Calculated properties

At the DFT-PBEsol level, Li2PdGa in F-43m shows an electronic density of states near the Fermi level (within about 0.2 eV) of 0.358 states/eV per atom, a mean magnitude of the group velocity on the Fermi surface of 8.669 10⁵ m/s, a directionally averaged bare plasma frequency of 7.459 eV and a mean ρ_0 × λ over crystal directions of 8.202 10⁻¹⁶ Ω m². At the DFT-HSE06 level, ReB2-type RuB2 in P63/mmc (+2% [0001] uniaxial strain) shows an electronic density of states near the Fermi level (within about 0.2 eV) of 0.229 states/eV per atom and an axial stress under uniaxial loading (tensile positive) of 16.25 GPa. At the DFT (LDA) level, Pd2Ta3 in I4/mmm shows an electronic density of states near the Fermi level (within about 0.2 eV) of 0.672 states/eV per atom. According to DFT-PBEsol, Au5Ta in C2/m has an electronic density of states near the Fermi level (within about 0.2 eV) of 0.449 states/eV per atom. At the DFT-r2SCAN level, WZn2CaAs4 in I-42m shows an electronic density of states near the Fermi level (within about 0.2 eV) of 0.076 states/eV per atom. At the DFT-PBEsol level, AlGa2Pt2 in P-3m1 shows an electronic density of states near the Fermi level (within about 0.2 eV) of 0.201 states/eV per atom, a shear modulus (VRH average) of 55.33 GPa, an isotropic Young's modulus in the Voigt–Reuss–Hill (VRH) scheme of 148.6 GPa, a C11 of 220.5 GPa, a C12 of 111.4 GPa and a C13 of 119.2 GPa. According to HISS+SOC, NbV3 in P4/mmm (lattice fixed to that of V3W) has an electronic density of states near the Fermi level (within about 0.2 eV) of 1.190 states/eV per atom and a mean magnitude of the group velocity on the Fermi surface of 4.701 10⁵ m/s. At the DFT-HSE06 level, Hf2SnS3Te3 in P3m1 shows an electronic density of states near the Fermi level (within about 0.2 eV) of 0.144 states/eV per atom. At the r2SCAN+rVV10 level, GaPtNiCa2 in Imm2 (external pressure of 1.5 GPa) shows an electronic density of states near the Fermi level (within about 0.2 eV) of 0.465 states/eV per atom. According to vdW-DF-cx, ZnCuIrZr in I-4m2 (lattice fixed to that of ZrIrPtZn) has an electronic density of states near the Fermi level (within about 0.2 eV) of 0.597 states/eV per atom and a mean magnitude of the group velocity on the Fermi surface of 3.110 10⁵ m/s. According to DFT-HSE06, MnSi2 in Fm-3m has an electronic density of states near the Fermi level (within about 0.2 eV) of 0.485 states/eV per atom, a spin polarization P close to the Fermi level of -61.99 %, a C11 of -56.85 GPa, a C12 of 134.9 GPa, a C44 of -24.32 GPa and a maximum atom-resolved spin moment of 2.594 μB. At the DFT-HSE06 level, AlInYLa in F-43m shows an electronic density of states near the Fermi level (within about 0.2 eV) of 0.344 states/eV per atom and a mean magnitude of the group velocity on the Fermi surface of 5.642 10⁵ m/s. According to optB88-vdW, gamma AlTi has an electronic density of states near the Fermi level (within about 0.2 eV) of 0.926 states/eV per atom and a mean magnitude of the group velocity on the Fermi surface of 3.589 10⁵ m/s. At the DFT-r2SCAN level, ZnNbTi2 in I4/mmm shows an electronic density of states near the Fermi level (within about 0.2 eV) of 0.999 states/eV per atom, a mean magnitude of the group velocity on the Fermi surface of 2.846 10⁵ m/s, a directionally averaged bare plasma frequency of 4.085 eV, a ħω_p,ab of 4.044 eV, a Drude plasma energy ħω_p along the c axis of 4.166 eV and a mean ρ_0 × λ over crystal directions of 9.943 10⁻¹⁶ Ω m². At the DFT-HSE06 level, VTa2HfC2 in Pm (lattice fixed to that of TiTa2VC2) shows an electronic density of states near the Fermi level (within about 0.2 eV) of 0.237 states/eV per atom. According to DFT-r2SCAN, AlB2-type ScB2 has an electronic density of states near the Fermi level (within about 0.2 eV) of 0.280 states/eV per atom and a mean magnitude of the group velocity on the Fermi surface of 6.309 10⁵ m/s. At the DFT-r2SCAN level, CuNb2C in P63/mmc shows an electronic density of states near the Fermi level (within about 0.2 eV) of 0.643 states/eV per atom. According to DFT (LDA), Ru2TiSi in Fm-3m has an electronic density of states near the Fermi level (within about 0.2 eV) of 0.039 states/eV per atom. At the DFT-r2SCAN level, GaPd2Zr in Fm-3m shows an electronic density of states near the Fermi level (within about 0.2 eV) of 0.639 states/eV per atom and a mean magnitude of the group velocity on the Fermi surface of 4.072 10⁵ m/s. At the DFT-r2SCAN level, Y2Ir3Cu in R-3m shows an electronic density of states near the Fermi level (within about 0.2 eV) of 0.705 states/eV per atom, a directionally averaged bare plasma frequency of 4.039 eV, a ħω_p,ab of 4.054 eV, a Drude plasma energy ħω_p along the c axis of 4.009 eV, a mean ρ_0 × λ over crystal directions of 12.06 10⁻¹⁶ Ω m² and a ρλ perpendicular to the c-axis of 11.85 10⁻¹⁶ Ω m². At the r2SCAN+rVV10 level, NbRuSi in P-6m2 shows an electronic density of states near the Fermi level (within about 0.2 eV) of 0.489 states/eV per atom and a mean magnitude of the group velocity on the Fermi surface of 5.693 10⁵ m/s. According to DFT-r2SCAN, PtTa2 in I4/mmm has an electronic density of states near the Fermi level (within about 0.2 eV) of 0.917 states/eV per atom and a mean magnitude of the group velocity on the Fermi surface of 4.049 10⁵ m/s. At the DFT (LDA) level, CuPt2Ni in Pmmm shows an electronic density of states near the Fermi level (within about 0.2 eV) of 1.321 states/eV per atom, a mean magnitude of the group velocity on the Fermi surface of 2.721 10⁵ m/s, a spin polarization P close to the Fermi level of -32.03 % and a maximum atom-resolved spin moment of 0.612 μB. At the DFT-PBEsol level, In3ZnBa in I-4m2 shows an electronic density of states near the Fermi level (within about 0.2 eV) of 0.348 states/eV per atom, a directionally averaged bare plasma frequency of 4.669 eV, a ħω_p,ab of 4.990 eV, a Drude plasma energy ħω_p along the c axis of 3.950 eV, a mean ρ_0 × λ over crystal directions of 18.34 10⁻¹⁶ Ω m² and a ρλ perpendicular to the c-axis of 16.46 10⁻¹⁶ Ω m². According to DFT-r2SCAN, Zr2PdAuCu2In2 in P-4m2 (on the lattice of Zr2PdNiCu2In2) has an electronic density of states near the Fermi level (within about 0.2 eV) of 0.197 states/eV per atom. According to r2SCAN+SOC, Cu3Al in R-3m (remark: doubtful) has an electronic density of states near the Fermi level (within about 0.2 eV) of 0.268 states/eV per atom and a mean magnitude of the group velocity on the Fermi surface of 7.943 10⁵ m/s. According to N12, AgAl3 in C2/c has an electronic density of states near the Fermi level (within about 0.2 eV) of 0.346 states/eV per atom. At the r2SCAN-L level, InHfS in P4/nmm shows an electronic density of states near the Fermi level (within about 0.2 eV) of 0.368 states/eV per atom. At the DFT-HSE06 level, InNi6Ti in P4/mmm shows an electronic density of states near the Fermi level (within about 0.2 eV) of 0.523 states/eV per atom. At the optB86b-vdW level, NiNbSi2 in P4/nmm shows an electronic density of states near the Fermi level (within about 0.2 eV) of 0.697 states/eV per atom, a spin polarization P close to the Fermi level of 0.59 % and a maximum atom-resolved spin moment of 0.147 μB. At the DFT-HSE06 level, AgCa2Si in Fm-3m shows an electronic density of states near the Fermi level (within about 0.2 eV) of 0.347 states/eV per atom, a mean magnitude of the group velocity on the Fermi surface of 6.303 10⁵ m/s, a shear modulus (VRH average) of 22.64 GPa, an isotropic Young's modulus in the Voigt–Reuss–Hill (VRH) scheme of 58.43 GPa, a C11 of 60.31 GPa and a C12 of 39.57 GPa. At the DFT-PBEsol level, VWN in P3m1 shows an electronic density of states near the Fermi level (within about 0.2 eV) of 0.722 states/eV per atom, a mean magnitude of the group velocity on the Fermi surface of 4.963 10⁵ m/s, a shear modulus (VRH average) of 122.0 GPa, an isotropic Young's modulus in the Voigt–Reuss–Hill (VRH) scheme of 322.4 GPa, a C11 of 466.1 GPa and a C12 of 154.2 GPa.